Calculated properties

According to DFT-r2SCAN, O interstitial in low-density amorphous InGaZnO4 (4.75 g/cm³) (charge -1, with O bonded to In at 2.13 Å, In at 2.14 Å, In at 2.25 Å) (remark: a learned potential made the glass) has a QTAIM charge of that O atom of -1.03 e.
According to transition-state theory on HSE06-D3(BJ)//r²SCAN+rVV10 with a CCSD(T) cluster correction, the etch step (*O)3Si(CF3) + HF(g) → (*O)2SiF(CF3) + *OH (HF breaking the Si-O back bond) on hydroxylated α-cristobalite SiO2(101) (4.9 OH/nm², single silanols) (1.63 nm² cell) (remark: r2SCAN+rVV10 missed its lab check on barriers) has a log10 reaction rate (s⁻¹ per free site, from gas, 1 Torr, 25 °C) of -17.3, a log10 reaction rate (s⁻¹ per free site, from gas, 1 Torr, 250 °C) of -8.9, a log10 reaction rate (s⁻¹ per free site, from gas, 1 Torr, 600 °C) of -4.3, a base-10 logarithm of the first-order rate constant in s⁻¹ for reaction of the adsorbed reactant at 25 °C of -14.5, a base-10 logarithm of the first-order rate constant in s⁻¹ for reaction of the adsorbed reactant at 250 °C of -3.0 and a base-10 logarithm of the first-order rate constant in s⁻¹ for reaction of the adsorbed reactant at 600 °C of 3.0.